According to PBEsol, Cl substituting for Se in chalcopyrite CuGaSe2 in I-42d (6.25% Cl) has a unit-cell parameter a of 5.583 Å, a unit-cell parameter c of 11.14 Å, an average distance from the dopant site to its 4 nearest neighbors of 2.537 Å and a relative change in mean atomic volume of 1.099 %.